Calculated properties

MoP$_2$H (space group R$\bar{3}$m) / evGW0 / calculated bandgap 1.02 eV